Simulation summary

BaMgAg<sub>2</sub>Al (I-4m2) by GGA-PBEsol (remark: without LO-TO splitting) -> highest optical phonon frequency at Γ 230 1/cm
MgSn2WO6 (R3) by HSE (remark: doubtful) -> volume per atom 13.2 Å³ per atom